Computed values

the reaction Rh(cyclo[CH2CHCHCHCHCH])(EtCp)* → Rh(EtCp)* + cyclo[CH2CHCHCHCHCH]* on Rh(111) was studied in harmonic transition-state theory on rev-vdW-DF2 (remark: this method missed its lab check on barriers; an adsorbate's ring lies on the surface, and has nearly left its metal; an earlier saddle may be higher), where its base-10 logarithm of the forward reaction rate constant in s⁻¹ at 200 °C equals 6.2, its base-10 logarithm of the forward reaction rate constant in s⁻¹ at 300 °C equals 7.4 and its base-10 logarithm of the forward reaction rate constant in s⁻¹ at 400 °C equals 8.2. Within HSE06 on r²SCAN geometries, substitutional Ta on the Si site at the Si-core 90° Shockley partial in carborundum (space group F-43m) (Burgers vector 1/6⟨112⟩, line along ⟨110⟩, glide plane (111), core structure: glide set, with the double-period reconstruction, one defect per 12.3 Å of line) (remark: the same calculation in r2SCAN missed its lab check in Si) is found to have a binding energy to the dislocation in charge state +1 (positive = attractive) of 0.88 eV. An O atom (neighbours Ga at 1.84 Å (which has 4 O), Zn at 2.01 Å (4 O), Zn at 2.07 Å (4 O), In at 2.21 Å (6 O)) in In-Ga-Zn oxide (amorphous, 2:1:2 metal atomic ratio) (melt-quench model no. 6, without defects) was studied in HSE06 ΔSCF on r²SCAN geometries (remark: not checked against measurements; a learned potential made the glass), where its O 1s XPS binding energy shift vs. the mean over O atoms in the defect-free film equals 0.55 eV. A C atom (bonded to 3 H and N; one of 8 alike) of intact adsorbed Hf(NMe2)4 on clean (100) facet of the cubic polymorph of TaN (distorted structure) (adsorbed at a surface density of 0.65 × 10¹⁴ per cm²) was studied in r²SCAN ΔSCF on r²SCAN+rVV10 geometries (remark: its lab check passed, but had no case like this; the thin slab distorts; the surface is metastable, as it has a lower form; the slab is probably too thin, so it may be 0.4 eV off; the hole is probably overscreened in this small cell; a charge-transfer final state, so the main line may lie higher), where its C 1s binding energy (referenced to the Fermi level, calibrated to one measured line) equals 287.20 eV. Within DFT (r2SCAN), an O atom (bonded to 2 In and 2 Ga; 3.93 Å from the defect) at an O vacancy holding one H (charge +1; as H on metal; the missing O was bonded to 4 In; nearest metals In at 2.0 Å, In at 2.2 Å, In at 2.4 Å, In at 2.6 Å and In at 3.3 Å) in amorphous In-Ga-O with In:Ga = 3:1 (remark: not checked against measurements; a learned potential made the glass; without the cell's charged background, about 0.2 eV higher per unit of positive charge; with the core hole its sign may differ) is found to have an initial-state O 1s core-level binding energy shift relative to the O average in the defect-free film of 0.59 eV and an initial-state O 1s core-level binding energy shift relative to the same atom in the defect-free structure of 0.06 eV. A Zn atom (bonded to 4 O; 2.43 Å from the defect) at an O vacancy holding one H (charge -1; as H on metal; the missing O was bonded to 2 In, 1 Ga and 1 Zn; nearest metals In at 1.7 Å, Ga at 2.0 Å, In at 2.4 Å, Zn at 2.7 Å and Zn at 3.4 Å) in low-density amorphous InGaZnO4 (4.75 g/cm³) was studied in DFT (r2SCAN) (remark: not checked against measurements; a learned potential made the glass; it may ionize in a larger cell; metals trap two of the electrons, and in HSE06 such forms are almost never as stable as charge +1; without the cell's charged background, about 0.2 eV higher per unit of positive charge; with the core hole its sign may differ), where its initial-state Zn 1s core-level binding energy shift relative to the Zn average in the defect-free film equals 0.01 eV and its initial-state Zn 1s core-level binding energy shift relative to the same atom in the defect-free structure equals 0.15 eV. A complex of a substitutional B dopant and interstitial Si in elemental silicon (total spin moment of 1 μB in the 0 charge state and 0 μB in the -1 charge state) was studied in HISS + one-dimensional multiphonon theory with HSE06 coupling (remark: one charge is never the lowest (negative U); such values missed their lab check badly, and real capture can be far faster), where its σ_n(T = 300 K) for direct multiphonon capture of an electron at a defect of charge 0 equals 1.4e-14 cm². Within PBEsol ΔSCF on r²SCAN geometries, a complex of a Ge dopant on a Zr site and a Ta dopant on a Zr site in m-zirconium(IV) oxide (charge +1, atom: Ge with 6 O at 1.86 to 2.17 Å, part of the defect) (remark: such values missed their lab check) is found to have a Ge 2p core-level binding energy shift relative to substitutional Ge on the Zr site in charge state 0 of 0.16 eV. the post-reaction complex of the ligand exchange AlF3 + SiH(CH3)3 → AlHF2 + SiF(CH3)3 in the gas phase (spin multiplicity 1) was studied in PBE0-D3(BJ)//ωB97X-D3(BJ) (remark: not checked against measurements), where its enthalpy minus the summed enthalpies of the isolated reactants, all at 298 K equals -74.8 kJ mol⁻¹. Within rev-vdW-DF2, the reaction Ru(CH2CHCH2)2(cod)* + O* → Ru(CH2CHCH2)(CH2CHCH)(cod)* + OH* on Ru(0001) precovered with 7.5 O per nm² (1.59 nm² cell, cod: 1,5-cyclooctadiene) (remark: this method missed its lab check on clean surfaces' barriers; the clean surface's cell may differ in width) is found to have a change in apparent activation energy relative to the clean surface, both measured from the gas phase of 0.85 eV. Within r²SCAN+rVV10 on rev-vdW-DF2 geometries, an ordered monolayer of the alcohol C18H38O (R-OH → RO* + ½ H2, R = octadecyl) on clean (100) facet of TiN (3.2 molecules per square nanometre, with 2 in the computational cell) (remark: not checked against measurements) is found to have a ΔE_rxn per molecule (vs uncoated surface + gas, negative if favourable) of -2.88 eV and a work function of the bare surface of 2.79 eV. a Si dangling bond (backed by two Si and one O) with added NH2 near the interface of HfO2 on Si(001) (0.6 Å into the Si from interface 2, the lower (001) face of Si against HfO2) was studied in hybrid DFT (HSE06) (remark: one site in one model; the site was built around H, so may be tight; a lower structure may be missing; the passivant also bonds to other atoms; its depth differs with its charge; not checked against measurements), where its passivation energy with atoms taken from or released to N2 and H2 molecules, E_F at mid-gap of Si (negative exothermic) equals -2.71 eV and its energy change on passivation by NH3, giving off 1/2 H2, with the Fermi level at the centre of the silicon band gap (negative if energy is released) equals -1.60 eV.